Simulation summary

crystal & case & theory & CBM depth below vacuum [eV] \\
\hline
AuCl & nanosheet & RPBE & 3.19 \\